DFT results

At the RPBE//r2SCAN+rVV10 level, the reaction O-H* + SiMe(NMe2)3 → O-SiMe(NMe2)2* + HNMe2 (first ligand exchange) on amorphous SiO2 with 4.1 OH per nm² (1.45 nm² cell) (remark: not checked against measurements; one patch of a glass that a learned potential made) shows an E_ads before reaction (negative = bound) of 0.11 eV, a reaction energy from separated reactants to separated products of -0.82 eV, a reaction energy from isolated reactants to adsorbed products (before desorption) of -0.66 eV and an energy of desorption of the volatile reaction product of -0.17 eV.